DFT results

[r2SCAN+rVV10] La4PtPS2 (P2/m, #10): principal component of the electric field gradient at the phosphorus site = 0.69 ×10²¹ V/m², quadrupole asymmetry parameter for phosphorus = 0.34
[r2SCAN+U] Sr2UZrO6 (P21/c, #14): principal component of the electric field gradient at the strontium site = -5.32 ×10²¹ V/m², quadrupole asymmetry parameter for strontium = 0.13, magnitude of C_Q(Sr) = 39.3 MHz, Sr NQR frequency ν_NQR (highest line) = 6.53 MHz, principal component of the electric field gradient at the zirconium site = 1.79 ×10²¹ V/m², quadrupole asymmetry parameter for zirconium = 0.46
[r²SCAN] Fe4CuAl5 (P4/mmm, #123): principal component of the electric field gradient at the copper site = -2.91 ×10²¹ V/m², quadrupole asymmetry parameter for copper = 0.00, magnitude of C_Q(Cu) = 15.5 MHz, Cu NQR frequency ν_NQR (highest line) = 7.75 MHz
[r²SCAN] ZrMn11B (P1, #1): principal component of the electric field gradient at the zirconium site = 2.86 ×10²¹ V/m², quadrupole asymmetry parameter for zirconium = 0.38, magnitude of C_Q(Zr) = 12.2 MHz, Zr NQR frequency ν_NQR (highest line) = 3.55 MHz, principal component of the electric field gradient at the boron site = -0.96 ×10²¹ V/m², quadrupole asymmetry parameter for boron = 0.78
[r2SCAN+rVV10] C6H24I2N4O2 (P21/c, #14): principal component of the electric field gradient at the oxygen site = -12.9 ×10²¹ V/m², quadrupole asymmetry parameter for oxygen = 0.87, magnitude of C_Q(O) = 7.98 MHz, O NQR frequency ν_NQR (highest line) = 2.16 MHz, principal component of the electric field gradient at the iodine site = -9.31 ×10²¹ V/m², quadrupole asymmetry parameter for iodine = 0.56
[r2SCAN+U+rVV10] ordered Rb0.5Na0.5CoCl3 (C2/c, #15): principal component of the electric field gradient at the rubidium site = -1.47 ×10²¹ V/m², quadrupole asymmetry parameter for rubidium = 0.47, magnitude of C_Q(Rb) = 4.76 MHz, Rb NQR frequency ν_NQR (highest line) = 2.47 MHz, principal component of the electric field gradient at the sodium site = -1.26 ×10²¹ V/m², quadrupole asymmetry parameter for sodium = 0.47
[r²SCAN] ordered Ba0.25Sr0.25Ca0.5 (P4mm, #99): principal component of the electric field gradient at the barium site = -5.36 ×10²¹ V/m², quadrupole asymmetry parameter for barium = 0.00, magnitude of C_Q(Ba) = 30.6 MHz, Ba NQR frequency ν_NQR (highest line) = 15.3 MHz, principal component of the electric field gradient at the strontium site = -1.36 ×10²¹ V/m², quadrupole asymmetry parameter for strontium = 0.00
[r²SCAN] Ag(AsF6)F (Imma, #74): principal component of the electric field gradient at the silver site = 17.9 ×10²¹ V/m², quadrupole asymmetry parameter for silver = 0.10, principal component of the electric field gradient at the arsenic site = -7.08 ×10²¹ V/m², quadrupole asymmetry parameter for arsenic = 0.10, magnitude of C_Q(As) = 53.2 MHz, As NQR frequency ν_NQR (highest line) = 26.6 MHz
[r²SCAN] MgHf3In4 (Pmna, #53): principal component of the electric field gradient at the magnesium site = -1.45 ×10²¹ V/m², quadrupole asymmetry parameter for magnesium = 0.88, magnitude of C_Q(Mg) = 6.96 MHz, Mg NQR frequency ν_NQR (highest line) = 1.88 MHz
[r²SCAN] Ho2RhSi3 (P63/mmc, #194): principal component of the electric field gradient at the rhodium site = 10.2 ×10²¹ V/m², quadrupole asymmetry parameter for rhodium = 0.00, principal component of the electric field gradient at the silicon site = -1.95 ×10²¹ V/m², quadrupole asymmetry parameter for silicon = 0.37
[r²SCAN] Ca4SbAsO (I4mm, #107): principal component of the electric field gradient at the antimony site = -1.75 ×10²¹ V/m², quadrupole asymmetry parameter for antimony = 0.00, magnitude of C_Q(Sb) = 22.9 MHz, Sb NQR frequency ν_NQR (highest line) = 6.87 MHz, principal component of the electric field gradient at the arsenic site = -2.93 ×10²¹ V/m², quadrupole asymmetry parameter for arsenic = 0.00
[r2SCAN+U] SrNiIrO6 (P312, #149): principal component of the electric field gradient at the strontium site = -7.64 ×10²¹ V/m², quadrupole asymmetry parameter for strontium = 0.03, magnitude of C_Q(Sr) = 56.3 MHz, Sr NQR frequency ν_NQR (highest line) = 9.39 MHz, principal component of the electric field gradient at the nickel site = -0.165 ×10²¹ V/m², quadrupole asymmetry parameter for nickel = 0.85
[r2SCAN+U] RhNpO4 (I41md): principal component of the electric field gradient at the rhodium site = 4.15 ×10²¹ V/m², quadrupole asymmetry parameter for rhodium = 0.56
[r2SCAN+rVV10] Sr3In2P4 (C2/c, #15): principal component of the electric field gradient at the indium site = 3.15 ×10²¹ V/m², quadrupole asymmetry parameter for indium = 0.63, magnitude of C_Q(In) = 58.8 MHz, In NQR frequency ν_NQR (highest line) = 9.47 MHz
[r2SCAN+U+rVV10] MnOF3 (C2/c, #15): principal component of the electric field gradient at the oxygen site = 14.4 ×10²¹ V/m², quadrupole asymmetry parameter for oxygen = 0.04, magnitude of C_Q(O) = 8.90 MHz, O NQR frequency ν_NQR (highest line) = 2.67 MHz
[r²SCAN] Ag3Au4In (I4/mmm): principal component of the electric field gradient at the indium site = -0.80 ×10²¹ V/m², quadrupole asymmetry parameter for indium = 0.00, magnitude of C_Q(In) = 14.9 MHz, In NQR frequency ν_NQR (highest line) = 2.49 MHz
[r²SCAN] Sc3Au2Zn2 (Cmmm, #65): principal component of the electric field gradient at the zinc site = 6.36 ×10²¹ V/m², quadrupole asymmetry parameter for zinc = 0.48, magnitude of C_Q(Zn) = 18.8 MHz, Zn NQR frequency ν_NQR (highest line) = 5.40 MHz
[r²SCAN] MgRuZn (Imma): principal component of the electric field gradient at the magnesium site = -0.79 ×10²¹ V/m², quadrupole asymmetry parameter for magnesium = 0.47, magnitude of C_Q(Mg) = 3.79 MHz, Mg NQR frequency ν_NQR (highest line) = 1.09 MHz, principal component of the electric field gradient at the ruthenium site = 7.07 ×10²¹ V/m², quadrupole asymmetry parameter for ruthenium = 0.82
[r2SCAN+U] SrNi2TeO6 (R3, #146): principal component of the electric field gradient at the strontium site = 7.46 ×10²¹ V/m², quadrupole asymmetry parameter for strontium = 0.00, magnitude of C_Q(Sr) = 55.0 MHz, Sr NQR frequency ν_NQR (highest line) = 9.17 MHz, principal component of the electric field gradient at the tellurium site = 0.58 ×10²¹ V/m², quadrupole asymmetry parameter for tellurium = 0.00
[r2SCAN+U] Ni13Al4Sb2Si2O28 (C2/m, #12): principal component of the electric field gradient at the aluminum site = 1.89 ×10²¹ V/m², quadrupole asymmetry parameter for aluminum = 0.10, magnitude of C_Q(Al) = 6.68 MHz, Al NQR frequency ν_NQR (highest line) = 2.00 MHz, principal component of the electric field gradient at the antimony site = -6.39 ×10²¹ V/m², quadrupole asymmetry parameter for antimony = 0.87
[r2SCAN+rVV10] Cu2CdGeTe2Se2 (Fmm2): principal component of the electric field gradient at the germanium site = 1.84 ×10²¹ V/m², quadrupole asymmetry parameter for germanium = 0.99, magnitude of C_Q(Ge) = 8.71 MHz, Ge NQR frequency ν_NQR (highest line) = 1.33 MHz, principal component of the electric field gradient at the tellurium site = 43.8 ×10²¹ V/m², quadrupole asymmetry parameter for tellurium = 0.46
[r2SCAN+rVV10] Mg2SBr2 (R-3m): principal component of the electric field gradient at the magnesium site = 0.045 ×10²¹ V/m², quadrupole asymmetry parameter for magnesium = 0.01, magnitude of C_Q(Mg) = 0.217 MHz, Mg NQR frequency ν_NQR (highest line) = 0.065 MHz, principal component of the electric field gradient at the sulfur site = -1.36 ×10²¹ V/m², quadrupole asymmetry parameter for sulfur = 0.00
[r2SCAN+rVV10] C10H12ClNO (P-1): principal component of the electric field gradient at the oxygen site = -14.6 ×10²¹ V/m², quadrupole asymmetry parameter for oxygen = 0.36, magnitude of C_Q(O) = 9.06 MHz, O NQR frequency ν_NQR (highest line) = 2.65 MHz, principal component of the electric field gradient at the nitrogen site = -7.15 ×10²¹ V/m², quadrupole asymmetry parameter for nitrogen = 0.38
[r²SCAN] MnRh3Zn3 (R-3m, #166): principal component of the electric field gradient at the zinc site = 7.75 ×10²¹ V/m², quadrupole asymmetry parameter for zinc = 0.07, magnitude of C_Q(Zn) = 22.9 MHz, Zn NQR frequency ν_NQR (highest line) = 6.85 MHz
[r²SCAN] Ti4Sn2N (I4/mmm, #139): principal component of the electric field gradient at the tin site = -1.85 ×10²¹ V/m², quadrupole asymmetry parameter for tin = 0.00, principal component of the electric field gradient at the nitrogen site = 1.34 ×10²¹ V/m², quadrupole asymmetry parameter for nitrogen = 0.00, magnitude of C_Q(N) = 0.663 MHz, N NQR frequency ν_NQR (highest line) = 0.498 MHz
[r²SCAN] Mg2TiRh3 (P4/mmm, #123): principal component of the electric field gradient at the magnesium site = 0.00 ×10²¹ V/m², principal component of the electric field gradient at the titanium site = 0.86 ×10²¹ V/m², quadrupole asymmetry parameter for titanium = 0.00, magnitude of C_Q(Ti) = 5.12 MHz, Ti NQR frequency ν_NQR (highest line) = 1.10 MHz
[r²SCAN] TaNb5 (Cmmm, #65): principal component of the electric field gradient at the tantalum site = -0.53 ×10²¹ V/m², quadrupole asymmetry parameter for tantalum = 0.84, magnitude of C_Q(Ta) = 40.8 MHz, Ta NQR frequency ν_NQR (highest line) = 8.09 MHz
[r²SCAN] TaNbVMo (Imm2, #44): principal component of the electric field gradient at the tantalum site = -6.75 ×10²¹ V/m², quadrupole asymmetry parameter for tantalum = 0.19, magnitude of C_Q(Ta) = 518 MHz, Ta NQR frequency ν_NQR (highest line) = 110 MHz, principal component of the electric field gradient at the niobium site = -2.47 ×10²¹ V/m², quadrupole asymmetry parameter for niobium = 0.35
[r²SCAN] AgPdTe2 (Pmma, #51): principal component of the electric field gradient at the silver site = 1.68 ×10²¹ V/m², quadrupole asymmetry parameter for silver = 0.51, principal component of the electric field gradient at the palladium site = -2.58 ×10²¹ V/m², quadrupole asymmetry parameter for palladium = 0.60, magnitude of C_Q(Pd) = 41.3 MHz, Pd NQR frequency ν_NQR (highest line) = 11.7 MHz
[r²SCAN] Sr3Zn4Ga2 (C2/m, #12): principal component of the electric field gradient at the gallium site = 7.51 ×10²¹ V/m², quadrupole asymmetry parameter for gallium = 0.18, magnitude of C_Q(Ga) = 31.1 MHz, Ga NQR frequency ν_NQR (highest line) = 15.6 MHz
[r²SCAN] Sc2Co (I4/mcm, #140): principal component of the electric field gradient at the scandium site = -4.22 ×10²¹ V/m², quadrupole asymmetry parameter for scandium = 0.86, magnitude of C_Q(Sc) = 22.4 MHz, Sc NQR frequency ν_NQR (highest line) = 4.43 MHz, principal component of the electric field gradient at the cobalt site = -5.40 ×10²¹ V/m², quadrupole asymmetry parameter for cobalt = 0.00
[r2SCAN+rVV10] BaFeP (P4/nmm, #129): principal component of the electric field gradient at the barium site = -10.4 ×10²¹ V/m², quadrupole asymmetry parameter for barium = 0.08, magnitude of C_Q(Ba) = 59.6 MHz, Ba NQR frequency ν_NQR (highest line) = 29.8 MHz, principal component of the electric field gradient at the iron site = 0.08 ×10²¹ V/m², quadrupole asymmetry parameter for iron = 0.75